Calculated properties

Compound & Symmetry & Case & Functional & Remark & Hole conductivity effective mass (directional harmonic mean) [mₑ] \\
\hline
Sr2HfGeO6 & Fm-3m & - & r²SCAN & doubtful & 1.189 \\
Ga$_{4}$B$_{3}$P$_{7}$ & Cm, no. 8 & +3% [001] uniaxial strain, lateral dimensions fixed & GLLB-SC & - & 0.286 \\